{"compound": "β-Si3N4(0001) with 6.0 NH2/nm² and 6.0 NH/nm²", "system": "gain peak (mostly the scissor of NH2 bonded to Hf and Si) in the infrared difference spectrum (after less before, reacting groups only, field normal to the surface, 20 cm-1 line width) of the step N-HfCl3* + NH3 → N-HfCl2(NH2)* + HCl (earlier: HfCl4 binds at N-H and loses Cl as HCl), 1.5 nm² cell", "method": "r2SCAN+rVV10", "remark": "such values missed their lab check in r2SCAN+rVV10; the product may have lower forms", "harmonic wavenumber [cm-1]": 1528}
{"compound": "c-Si", "system": "N_{i}–N_{Si} complex, charge 0, C2 symmetry, local vibrational mode: the 2nd highest of 4, shared by the defect's N and N", "method": "PBEsol at r2SCAN's lattice", "harmonic wavenumber (64-site cell, one k-point) [cm-1]": 763}
{"compound": "sapphire (Al2O3)", "system": "Ga_{Al}–C_{Al} complex, charge +1, C1 symmetry, local vibrational mode: the highest of 3", "method": "r2SCAN", "remark": "its lab check passed, but had no case like this", "harmonic wavenumber [cm-1]": 1407, "harmonic wavenumber (¹³C in place of ¹²C at the defect's C) [cm-1]": 1366, "harmonic wavenumber (¹⁸O in place of ¹⁶O at an O 1.29 Å from the defect's C) [cm-1]": 1397}
{"compound": "gaseous ReO2Cl⁻", "system": "doublet, anion of: chlorodioxorhenium", "method": "ωB97X-D3(BJ)", "harmonic wavenumber (mode 1 of 6 in ascending order) [cm-1]": 149, "harmonic wavenumber (mode 2 of 6 in ascending order) [cm-1]": 169, "harmonic wavenumber (mode 3 of 6 in ascending order) [cm-1]": 272, "harmonic wavenumber (mode 4 of 6 in ascending order) [cm-1]": 381, "harmonic wavenumber (mode 5 of 6 in ascending order) [cm-1]": 938, "harmonic wavenumber (mode 6 of 6 in ascending order) [cm-1]": 1032}
{"compound": "amorphous SiO2 with 4.1 OH per nm²", "system": "band of the O-H stretch of hydrogen-bonded OH bonded to Si (the higher in wavenumber of 2 such; one mode per cell) at the reacting site after the step O-H* + SiH3(NiPr2) → O-SiH3* + HNiPr2, 1.5 nm² cell", "method": "PBEsol", "remark": "such values missed their lab check in r2SCAN+rVV10; one small patch, and a learned potential made the glass; the product may have lower forms", "harmonic wavenumber [cm-1]": 3330}
{"compound": "4H-SiC", "space_group": "P63mc, No. 186", "system": "Si_{C}, 4H polytype, charge 0, C3v symmetry, local vibrational mode: the highest of 2, mainly a stretch of Si-Si, in a phonon gap", "method": "r2SCAN", "remark": "its lab check passed, but had no case like this", "harmonic wavenumber [cm-1]": 680, "harmonic wavenumber (³⁰Si in place of ²⁸Si at the defect's Si) [cm-1]": 669, "harmonic wavenumber (³⁰Si in place of ²⁸Si at a Si 2.15 Å from the defect's Si) [cm-1]": 672}
{"compound": "Ge(100)-(2×1), with one OH and one H on each dimer, and every OH on the same side of the row", "system": "band of the antisymmetric deformation of CH3 bonded to C (mixed with the scissor of CH2 bonded to C and N; 6 modes per cell) at the reacting site after the step O-H* + Hf(NEtMe)4 → O-Hf(NEtMe)3* + HNEtMe, 1.3 nm² cell", "method": "PBEsol", "remark": "the product may have lower forms", "harmonic wavenumber (intensity-weighted mean) [cm-1]": 1409}
{"compound": "gaseous As(NH2)", "system": "name: amidoarsenic", "method": "ωB97X-D3(BJ)", "remark": "a ground state's spin is unsure", "harmonic wavenumber (mode 1 of 6 in ascending order) [cm-1]": 453, "harmonic wavenumber (mode 2 of 6 in ascending order) [cm-1]": 715, "harmonic wavenumber (mode 3 of 6 in ascending order) [cm-1]": 829, "harmonic wavenumber (mode 4 of 6 in ascending order) [cm-1]": 1572, "harmonic wavenumber (mode 5 of 6 in ascending order) [cm-1]": 3564, "harmonic wavenumber (mode 6 of 6 in ascending order) [cm-1]": 3666}